{"compound": "In1 Sb1 Se3", "space_group": "R3m, No. 160", "system": "-1.5% biaxial strain parallel to (0001)", "method": "PBEsol+D3", "remark": "doubtful", "electron band mass [m0]": 0.20}
{"compound": "monoclinic Ba₂BiTaO₆", "method": "PBE", "electron band mass [m0]": 0.49}
{"compound": "Ca2WTeO8", "space_group": "I-4", "system": "-3% biaxial strain in the (100) plane", "method": "PBEsol", "electron band mass [m0]": 0.97}
{"compound": "Re2Se3S", "system": "sheet", "method": "PBEsol", "remark": "doubtful", "electron band mass [m0]": 1.09}
{"compound": "ordered Sn₀.₅Ge₀.₂₅Si₀.₂₅O₂", "space_group": "R3m, No. 160", "method": "r²SCAN", "electron band mass [m0]": 0.41}
{"compound": "spinel Y₂CdS₄", "space_group": "Fd3̄m, No. 227", "system": "+1% biaxial strain parallel to (001)", "method": "r2SCAN+D3(BJ)", "electron band mass [m0]": 0.26}
{"compound": "Mg2CdZn3O6", "space_group": "Cm", "system": "-1.5% uniaxial strain along [001]", "method": "r2SCAN+D3(BJ)", "electron band mass [m0]": 0.25}
{"compound": "CaFe2O4-type CaCo₂O₄", "system": "under uniaxial strain of -1% in the [100] direction", "method": "PBEsol", "electron band mass [m0]": 1.47}